Computed values

When orthorhombic FeAlSi$_2$ in Cmcm is calculated with PET-OMat-S (machine-learned potential), the shear modulus (Hill average) is 82.36 GPa, the Young's modulus (Hill average) is 208.8 GPa, the Poisson's ratio (Hill average) is 0.267, the longitudinal speed of sound in a polycrystal is 7.660 km/s, the transverse speed of sound in a polycrystal is 4.316 km/s and the elastic Debye temperature is 607.2 K.
When monoclinic Ba$_2$GaTe$_4$ in P2$_1$/m is calculated with PET-OMAD-S (machine-learned potential), the shear modulus (Hill average) is 11.31 GPa, the Young's modulus (Hill average) is 29.51 GPa, the Poisson's ratio (Hill average) is 0.304, the longitudinal speed of sound in a polycrystal is 2.650 km/s, the transverse speed of sound in a polycrystal is 1.405 km/s and the elastic Debye temperature is 142.4 K.
We ran MACE-MPA-0 (machine-learned potential) on tetragonal WSi in P4/nmm and found that its shear modulus (Hill average) is 169.1 GPa, its Young's modulus (Hill average) is 425.1 GPa, its elastic constant C11 is 518.5 GPa, its elastic constant C12 is 216.1 GPa, its elastic constant C13 is 186.5 GPa and its elastic constant C33 is 427.8 GPa.
When orthorhombic Mg$_3$CdO$_4$ in Cmmm is calculated with PET-OMat-S (machine-learned potential), the shear modulus (Hill average) is 84.42 GPa, the Young's modulus (Hill average) is 211.8 GPa, the highest zone-centre vibration of the computed cell is 553.4 cm⁻¹, the Poisson's ratio (Hill average) is 0.255, the longitudinal speed of sound in a polycrystal is 7.299 km/s and the transverse speed of sound in a polycrystal is 4.188 km/s.
When NbIr8 in I4/mmm is calculated with SevenNet-0 (machine-learned potential), the shear modulus (Hill average) is 63.83 GPa, the Young's modulus (Hill average) is 179.7 GPa, the elastic constant C11 is 429.8 GPa, the elastic constant C12 is 251.2 GPa, the elastic constant C13 is 288.8 GPa and the elastic constant C33 is 388.8 GPa.
When rhombohedral Zr$_2$Nb$_3$Cr in R$\bar{3}$m is calculated with PET-OMat-S (machine-learned potential), the shear modulus (Hill average) is 39.11 GPa, the Young's modulus (Hill average) is 107.5 GPa, the elastic constant C11 is 199.5 GPa, the elastic constant C12 is 119.2 GPa, the elastic constant C13 is 115.0 GPa and the elastic constant C33 is 190.0 GPa.
When tetragonal Pt$_4$Cu$_3$Al in I4/mmm is calculated with MACE-MPA-0 (machine-learned potential), the shear modulus (Hill average) is 67.21 GPa, the Young's modulus (Hill average) is 179.9 GPa, the elastic constant C11 is 263.2 GPa, the elastic constant C12 is 137.7 GPa, the elastic constant C13 is 166.5 GPa and the elastic constant C33 is 209.1 GPa.
We ran PBEsol on orthorhombic BaScAuTe$_3$ in Cmcm and found that its shear modulus (Hill average) is 19.97 GPa, its Young's modulus (Hill average) is 52.03 GPa, its Poisson's ratio (Hill average) is 0.303, its longitudinal speed of sound in a polycrystal is 3.119 km/s and its transverse speed of sound in a polycrystal is 1.659 km/s.
We ran SevenNet-l3i5 (machine-learned potential) on VMoNi8 in Pmmm and found that its shear modulus (Hill average) is 64.89 GPa, its Young's modulus (Hill average) is 177.2 GPa, its Poisson's ratio (Hill average) is 0.366, its longitudinal speed of sound in a polycrystal is 5.832 km/s, its transverse speed of sound in a polycrystal is 2.683 km/s and its elastic Debye temperature is 400.4 K.
When rhombohedral H$_4$PbNCl$_3$ in R3 is calculated with PBEsol, the shear modulus (Hill average) is 6.50 GPa, the Young's modulus (Hill average) is 18.14 GPa, the elastic constant C11 is 35.57 GPa, the elastic constant C12 is 26.18 GPa and the elastic constant C13 is 23.84 GPa.
When Li2GeO3 in Cc is calculated with rigid-ion Morse (force field), the shear modulus (Hill average) is 31.19 GPa, the Young's modulus (Hill average) is 80.81 GPa, the Poisson's ratio (Hill average) is 0.296, the longitudinal speed of sound in a polycrystal is 5.603 km/s, the transverse speed of sound in a polycrystal is 3.019 km/s and the elastic Debye temperature is 452.8 K.
We ran HSE06 on trigonal SrAg$_2$Te$_2$ in P$\bar{3}$m1 (remark: doubtful: the cell is unstable against strain in DFT) and found that its shear modulus (Hill average) is 9.55 GPa, its Young's modulus (Hill average) is 26.60 GPa, its elastic constant C11 is 67.24 GPa, its elastic constant C12 is 29.73 GPa, its elastic constant C13 is 27.89 GPa and its elastic constant C33 is 64.80 GPa.
We ran SevenNet-l3i5+D3(BJ) (machine-learned potential) on tetragonal Sr$_2$SiPtO$_6$ in I4/m and found that its shear modulus (Hill average) is 50.35 GPa, its Young's modulus (Hill average) is 138.4 GPa, its elastic constant C11 is 281.4 GPa, its elastic constant C12 is 110.5 GPa, its elastic constant C13 is 153.5 GPa and its elastic constant C33 is 250.8 GPa.
We ran MACE-MPA-0 (machine-learned potential) on orthorhombic SnSi$_4$Ge$_5$ in Imm2 and found that its shear modulus (Hill average) is 37.14 GPa, its Young's modulus (Hill average) is 95.49 GPa, its Poisson's ratio (Hill average) is 0.286, its Vickers hardness (empirical estimate) is 5.608 GPa, its longitudinal speed of sound in a polycrystal is 5.382 km/s and its transverse speed of sound in a polycrystal is 2.948 km/s.
When tetragonal WPt$_4$Ag$_3$ in I4/mmm is calculated with PET-OMat-S (machine-learned potential), the shear modulus (Hill average) is 59.14 GPa, the Young's modulus (Hill average) is 159.0 GPa, the elastic constant C11 is 228.5 GPa, the elastic constant C12 is 146.2 GPa, the elastic constant C13 is 140.9 GPa and the elastic constant C33 is 221.2 GPa.
We ran SevenNet-0 (machine-learned potential) on CdCr2GeO6 in R3 and found that its shear modulus (Hill average) is 66.20 GPa, its Young's modulus (Hill average) is 176.2 GPa, its elastic constant C11 is 279.2 GPa, its elastic constant C12 is 150.3 GPa, its elastic constant C13 is 118.4 GPa and its elastic constant C33 is 240.5 GPa.
When cubic Li$_3$TaO$_4$ in I$\bar{4}$3m is calculated with SevenNet-0 (machine-learned potential), the shear modulus (Hill average) is 53.13 GPa, the Young's modulus (Hill average) is 134.9 GPa, the elastic constant C11 is 143.1 GPa, the elastic constant C12 is 74.96 GPa, the elastic constant C44 is 71.57 GPa and the Poisson's ratio (Hill average) is 0.270.
We ran SevenNet-0 (machine-learned potential) on rhombohedral In$_4$GaN$_4$Bi in R3m and found that its shear modulus (Hill average) is 20.54 GPa, its Young's modulus (Hill average) is 55.91 GPa, its elastic constant C11 is 113.9 GPa, its elastic constant C12 is 58.05 GPa, its elastic constant C13 is 42.47 GPa and its elastic constant C33 is 95.37 GPa.
When tetragonal K$_2$Na$_2$PoTe in P4/nmm is calculated with PET-MAD-S 1.6+D3(BJ) (machine-learned potential), the shear modulus (Hill average) is 10.32 GPa, the Young's modulus (Hill average) is 26.17 GPa, the elastic constant C11 is 36.49 GPa, the elastic constant C12 is 6.34 GPa, the elastic constant C13 is 13.52 GPa and the elastic constant C33 is 28.94 GPa.
When TaMoCo6 in I4mm is calculated with EAM (force field), the shear modulus (Hill average) is 54.13 GPa, the Young's modulus (Hill average) is 148.0 GPa, the elastic constant C11 is 209.4 GPa, the elastic constant C12 is 179.4 GPa, the elastic constant C13 is 169.7 GPa and the elastic constant C33 is 214.5 GPa.
When orthorhombic W$_2$IrRh$_3$Al$_2$ in Cmcm is calculated with PET-OMAD-S (machine-learned potential), the shear modulus (Hill average) is 135.4 GPa, the Young's modulus (Hill average) is 343.3 GPa, the highest zone-centre vibration of the computed cell is 402.9 cm⁻¹, the energy relative to the I4mm order is -0.396 meV/atom, the Poisson's ratio (Hill average) is 0.268 and the longitudinal speed of sound in a polycrystal is 5.558 km/s.
We ran SevenNet-0 (machine-learned potential) on Sc4AgNi2Zn in R-3m and found that its shear modulus (Hill average) is 15.62 GPa, its Young's modulus (Hill average) is 43.99 GPa, its elastic constant C11 is 101.0 GPa, its elastic constant C12 is 68.54 GPa, its elastic constant C13 is 67.74 GPa and its elastic constant C33 is 104.7 GPa.
We ran r2SCAN on Ca8Rh in Fm-3m and found that its shear modulus (Hill average) is 8.46 GPa, its Young's modulus (Hill average) is 22.12 GPa, its elastic constant C11 is 25.61 GPa, its elastic constant C12 is 15.87 GPa, its elastic constant C44 is 12.24 GPa and its Poisson's ratio (Hill average) is 0.307.
We ran PET-OMat-S (machine-learned potential) on monoclinic Fe$_5$CoNi in Cm and found that its shear modulus (Hill average) is 70.56 GPa, its Young's modulus (Hill average) is 185.5 GPa, its Poisson's ratio (Hill average) is 0.314, its longitudinal speed of sound in a polycrystal is 5.652 km/s, its transverse speed of sound in a polycrystal is 2.942 km/s and its elastic Debye temperature is 433.6 K.